Calculated properties

PdBiTe [No. 164] was studied in r2SCAN+rVV10, where its net magnetic moment equals 0.00 μB per atom.

SrLiBr3 [No. 161] was studied in r2SCAN, where its net magnetic moment equals 0.00 μB per atom.

Within r2SCAN, NaZnInTe3 [Cc] is found to have a net magnetic moment of 0.00 μB per atom.

SnBi2Se4 [No. 160] was studied in r2SCAN, where its net magnetic moment equals 0.00 μB per atom.